DFT results

amorphous InGaZnO4, O atom (bonded to 1 In and 3 Ga; to 1 In and 2 Ga without the defect; 2.72 Å from the defect) at interstitial H (charge -1; as H on metal; nearest metals Ga at 1.7 Å, Zn at 1.8 Å, Ga at 2.9 Å, Zn at 2.9 Å and Ga at 3.2 Å) by r2SCAN meta-GGA (remark: such values missed their lab check; a learned potential made the glass; usually not the lowest form at this charge) => quadrupole coupling C_Q of ¹⁷O -1.34 MHz, field-gradient asymmetry η 0.36